Compound	Case	Method	Remark	Result
a-ZrO2/a-SiO2 interface with a nearby oxygen vacancy	a-SiO2 side, 4.1 Å from interface 2, site with 2 Si nearest neighbors, Fermi level at the valence band maximum of a-ZrO2, O2 molecule reference	r2SCAN meta-GGA	one site in one model; not converged with the cell's size; not checked against measurements	formation energy (charge +2) 2.85 eV
adsorbed atomic H on Si-terminated, (112)-oriented tetragonal WSi2 predosed with F to a coverage of 12.1 × 10¹⁴ atoms/cm²	surface cell area 1.24 nm²	rev-vdW-DF2	this method missed its lab check on clean surfaces; the surface itself rearranges; the layer has a lower arrangement that the search missed; the search may have missed a lower arrangement of the layer; may include a further rebuilding of the surface	formation energy (against H2(g)) -0.39 eV; change in adsorption energy from the clean surface (positive if weaker) 0.18 eV
SiH3SiH2 on Ni/Si-terminated NiSi(111) with 7.8 preadsorbed Ni atoms/nm²	surface cell area 1.16 nm²	rev-vdW-DF2	this method missed its lab check on clean surfaces; an adsorbate has partly split; an adsorbed state may be short-lived	formation energy (against SiH4(g) and H2(g)) -2.75 eV; change in adsorption energy from the clean surface (positive if weaker) -1.76 eV
interstitial H near the interface of amorphous Al2O3 on ZnO(11-20)	5.5 Å into the ZnO from interface 1, bonded to 1 O at charge +1, bonded to 3 Zn at charge -1, Fermi level at the VBM of ZnO, against H2 molecules	r2SCAN meta-GGA	one site in one model; not checked against measurements	formation energy (charge +1) -0.66 eV; formation energy (charge 0) 2.35 eV; formation energy (charge -1) 3.53 eV
adsorbed Ru(CH3NC(CH3)NCH2) on RuAl(110) with mixed Al/Ru termination	-	rev-vdW-DF2	this method missed its lab check	formation energy (against Ru(s), CH4(g), NH3(g) and H2(g)) 4.41 eV
F_O in amorphous In-Ga-Zn-O (In:Ga:Zn = 2:1:1)	O site, originally CN = 3 with r(O–Ga) = 1.83, 1.88 Å and r(O–In) = 2.12 Å, E_C − E_F = 0, w.r.t. ½F2 and ½O2	DD-PBE0	a learned potential made the glass; not checked against measurements; one site in one model	formation energy (charge +1) -0.01 eV
near-interface H interstitial at HfO2 on GaN(0001)	3.9 Angstrom into the amorphous HfO2 layer from interface 1, the Ga-face (0001) GaN/HfO2 interface, +1 state bonded to 1 O, -1 state bonded to 3 Hf, Fermi level at the top of the GaN valence band, against H2 molecules	r2SCAN meta-GGA	one site in one model; its depth differs with its charge; not checked against measurements	formation energy (charge -1) 2.50 eV
SiH2I adsorbate on the Si-terminated (011) surface of IrSi (axis setting b < a < c) precovered with 7.6 Si atoms per nm²	surface cell area 1.57 nm²	RPBE//rev-vdW-DF2	the same calculation in rev-vdW-DF2 missed its lab check on clean surfaces	formation energy (against SiH4(g), HI(g) and H2(g)) -0.87 eV
CCHCHC adsorbed on Rh(111) precovered with 4.0 CO per nm²	1.01 nm² cell	r²SCAN+rVV10//rev-vdW-DF2	the same calculation in rev-vdW-DF2 missed its lab check on clean surfaces; the slab's lower magnetic state isn't used	formation energy (against CH4(g) and H2(g)) 4.37 eV; change in adsorption energy from the clean surface (positive if weaker) 0.04 eV
SiH3SiHSiH3/PtSi(011) (b < a < c setting, Si-terminated) with 6.3 Cl/nm² preadsorbed	surface cell area 1.58 nm²	r²SCAN+rVV10//rev-vdW-DF2	the same calculation in rev-vdW-DF2 missed its lab check on clean surfaces	formation energy (against SiH4(g) and H2(g)) 0.02 eV; change in adsorption energy from the clean surface (positive if weaker) 1.30 eV
F_O in low-density a-InGaZnO4 (5.53 g/cm³)	Fermi level at E_c, reference states 1/2 F2 and 1/2 O2, first shell of the O site before defect formation: Zn 1.82 Å, Ga 1.90 Å, In 2.21 Å, In 2.49 Å	DD-PBE0	a learned potential made the glass; not checked against measurements; one site in one model	formation energy (charge +1) 0.39 eV
Ni(C2H5)Cl adspecies on the Al termination of NiAl(100)	-	optB88-vdW//rev-vdW-DF2	the same calculation in rev-vdW-DF2 missed its lab check	formation energy (against Ni(s), CH4(g), HCl(g) and H2(g)) -1.78 eV
Ge vacancy near the SiO2/strained Si0.75Ge0.25(110) interface (in-plane lattice parameter of Si)	6.8 Å deep on the Si0.75Ge0.25 side of interface 1, site with 1 Ge and 3 Si bonds, E_F = E_VBM(Si0.75Ge0.25), μ from Ge	r2SCAN meta-GGA	one site in one model; not checked against measurements	formation energy (charge -2) 4.18 eV
interstitial Cl in amorphous In-Ga-Zn oxide (In:Ga:Zn = 1:2:1)	at a site where it rests at charge -1 as a chloride ion, with Cl bonded to In at 2.56 Å, In at 2.68 Å, Fermi level at the conduction band minimum, against ½Cl2	r2SCAN meta-GGA	a learned potential made the glass; not checked against measurements; one site in one model	formation energy (charge -1) -1.52 eV
CH3CH2O adsorbed on Ru(0001) precovered with 1.3 cod per nm²	1.59 nm² cell, cod: 1,5-cyclooctadiene	RPBE//rev-vdW-DF2	the same calculation in rev-vdW-DF2 missed its lab check on clean surfaces	formation energy (against CH4(g), H2O(g) and H2(g)) 2.04 eV
silicon vacancy close to the Si(001)/HfO2 interface	HfO2 on the upper Si(001) face, interface 1, 1.7 Å into the Si, site with 4 Si bonds, E_F = E_VBM(Si), μ from Si	r2SCAN meta-GGA	one site in one model; the defect moves or rebonds away from this site; includes a wider rearrangement of the stack; not converged with the cell's size; not checked against measurements	formation energy (charge 0) 2.34 eV
V_O in amorphous In-Y-O (In:Y = 5:1 at. ratio)	mean over sites, Fermi level at the conduction band minimum, against ½O2	HISS	a learned potential made the glass; not checked against measurements	formation energy (charge +2) 3.83 eV
cyclo[C(CH2CH3)(SiH2)CHCHCHCH] adsorbed on Co/Si-terminated CoSi2(110)	-	r²SCAN+rVV10//rev-vdW-DF2	the same calculation in rev-vdW-DF2 missed its lab check	formation energy (against CH4(g), SiH4(g) and H2(g)) 5.95 eV
interstitial H near the interface of amorphous Al2O3 on monolayer WSe2	0.4 Å into the monolayer WSe2 from interface 2, bonded to 1 O at charge +1, bonded to 1 Al at charge -1, Fermi level at the VBM of monolayer WSe2, against H2 molecules	HISS	one site in one model; includes a wider rearrangement of the stack; not converged with the cell's size; not checked against measurements	formation energy (charge -1) 2.14 eV
an O vacancy near the interface of GeO2 on Ge(111)	3.0 Å into the amorphous GeO2 from interface 1, at a site bonded to 2 Ge, Fermi level at the VBM of Ge, against O2 molecules	HSE06 hybrid DFT	one site in one model; not checked against measurements	formation energy (charge +1) 4.84 eV; formation energy (charge 0) 3.02 eV
CH2OH on the Al/Cu-terminated η2-CuAl(001) surface, with a the longest and b the shortest cell axis	-	optB88-vdW//rev-vdW-DF2	the same calculation in rev-vdW-DF2 missed its lab check	formation energy (against CH4(g), H2O(g) and H2(g)) 0.22 eV
interstitial H near the interface of SiO2 on the polar faces of 4H-SiC (model 3)	3.1 Å into the amorphous SiO2 from interface 1, the Si face, (0001), of 4H-SiC against SiO2, bonded to 1 O at charge +1, bonded to 1 Si at charge -1, Fermi level at the VBM of 4H-SiC, against H2 molecules	HSE06 hybrid DFT	one site in one model; its rebonding leaves an atom further out short of a bond; the defect moves or rebonds away from this site; not checked against measurements	formation energy (charge 0) 1.62 eV
OH adsorbed on Mo(321) with a precoverage of 2.7 CH2CHCH2 nm⁻²	surface cell area 1.11 nm²	rev-vdW-DF2	this method missed its lab check on clean surfaces	formation energy (against H2O(g) and H2(g)) -1.58 eV; change in adsorption energy from the clean surface (positive if weaker) 0.23 eV
substitutional nitrogen impurity (N_O) in an amorphous oxide of Ga and Zn in the atomic ratio 1:2	O site, originally CN = 3 with r(O–Ga) = 1.86, 1.88 Å and r(O–Zn) = 1.96 Å, E_C − E_F = 0, w.r.t. ½N2 and ½O2	r2SCAN meta-GGA	a learned potential made the glass; not checked against measurements, and a related check on crystals missed; one site in one model	formation energy (charge +1) 5.82 eV; formation energy (charge -1) 3.52 eV